Calculated properties

When TaWC2 (Imm2) is calculated with PBEsol, the density of states within about 0.2 eV of the Fermi level is 0.616 states/eV per atom, the shear modulus (Hill average) is 212.0 GPa, the Young's modulus (Hill average) is 530.4 GPa, the Poisson's ratio (Hill average) is 0.251, the longitudinal speed of sound in a polycrystal is 6.523 km/s and the transverse speed of sound in a polycrystal is 3.761 km/s.
We ran PBEsol on NbAu2Zn (No. 225) (fixed NbRh2Zn cell) and found that its density of states within about 0.2 eV of the Fermi level is 0.522 states/eV per atom and its mean Fermi velocity is 4.998 10⁵ m/s.
When Al5N3PAs (Imm2) is calculated with PBEsol, the density of states within about 0.2 eV of the Fermi level is 0.052 states/eV per atom.
When NbV2Ge (No. 40) is calculated with r²SCAN, the density of states within about 0.2 eV of the Fermi level is 1.276 states/eV per atom.
We ran r2SCAN+rVV10 on TiZrTaSe6 (No. 156) ((0001)-plane biaxial strain: +3%) and found that its density of states within about 0.2 eV of the Fermi level is 0.412 states/eV per atom, its energy relative to the unstrained cell is 18.13 meV/atom and its mean in-plane stress, positive in tension is 3.998 GPa.
When Sc3PtCu2Al3 (No. 189) is calculated with vdW-DF, the density of states within about 0.2 eV of the Fermi level is 0.578 states/eV per atom.
When WTi2Mo2C5 (No. 160) is calculated with LDA, the density of states within about 0.2 eV of the Fermi level is 0.484 states/eV per atom.
We ran r2SCAN+rVV10 on V3B4 (Immm) (-1.5% uniaxial strain along [001]) and found that its density of states within about 0.2 eV of the Fermi level is 0.383 states/eV per atom.
When Hf2TlC MAX phase (-3% uniaxial strain parallel to [0001]) is calculated with v2-sregTM, the density of states within about 0.2 eV of the Fermi level is 0.254 states/eV per atom.
When zinc-blende FeN (F-43m) is calculated with HSE06, the density of states within about 0.2 eV of the Fermi level is 0.291 states/eV per atom and the mean Fermi velocity is 6.744 10⁵ m/s.
When InBi2 (No. 191) (+1.6% [1-100] uniaxial strain, lateral dimensions fixed) is calculated with optB88-vdW, the density of states within about 0.2 eV of the Fermi level is 0.537 states/eV per atom.
When Rh2Ga2Ge (P-3m1) is calculated with LDA (remark: doubtful: the average over energy may be far from the value at the Fermi level itself, and can even change the other way), the density of states within about 0.2 eV of the Fermi level is 0.554 states/eV per atom.
We ran HSE06 on Al (Im-3m) (at 5 GPa) and found that its density of states within about 0.2 eV of the Fermi level is 0.338 states/eV per atom and its mean Fermi velocity is 18.69 10⁵ m/s.
We ran SCAN+rVV10 on NbFe4Rh (F-43m) (spins parallel) and found that its density of states within about 0.2 eV of the Fermi level is 0.901 states/eV per atom, its spin polarisation near the Fermi level is -50.22 % and its largest spin moment on one atom is 2.510 μB.
When Pt5InGe (No. 123) is calculated with r²SCAN, the density of states within about 0.2 eV of the Fermi level is 0.428 states/eV per atom, the shear modulus (Hill average) is 70.20 GPa, the Young's modulus (Hill average) is 189.6 GPa, the elastic constant C11 is 282.9 GPa, the elastic constant C12 is 192.7 GPa and the elastic constant C13 is 165.9 GPa.
We ran rSCAN on Hg2ZnS2Se (No. 107) and found that its density of states within about 0.2 eV of the Fermi level is 0.271 states/eV per atom.
We ran TASK on Cr2Hf2C3 (No. 160) ((10-10)-plane biaxial strain: +1%) (remark: doubtful: the average over energy may be far from the value at the Fermi level itself, and can even change the other way) and found that its density of states within about 0.2 eV of the Fermi level is 0.217 states/eV per atom.
We ran revTPSS on Mn2C (No. 194) (fixed Mn2N cell) and found that its density of states within about 0.2 eV of the Fermi level is 0.493 states/eV per atom.
When CuZr2Sb3 (No. 115) ((001)-plane biaxial strain: -1%) is calculated with LDA, the density of states within about 0.2 eV of the Fermi level is 0.560 states/eV per atom, the energy relative to the unstrained cell is 2.590 meV/atom and the mean in-plane stress, positive in tension is -1.907 GPa.
When Os3Ge (Pm-3m) (on the lattice of Fe3Ge) is calculated with PBEsol, the density of states within about 0.2 eV of the Fermi level is 1.306 states/eV per atom and the mean Fermi velocity is 3.660 10⁵ m/s.
We ran r²SCAN on MoNi3 (No. 194) and found that its density of states within about 0.2 eV of the Fermi level is 0.986 states/eV per atom.
When CoNiCu4Al4 (No. 8) is calculated with WC, the density of states within about 0.2 eV of the Fermi level is 0.535 states/eV per atom.
When YHfGe (No. 139) is calculated with vdW-DF3-opt2, the density of states within about 0.2 eV of the Fermi level is 1.365 states/eV per atom.
We ran rSCAN on Ti3VN4 (No. 65) and found that its density of states within about 0.2 eV of the Fermi level is 0.479 states/eV per atom.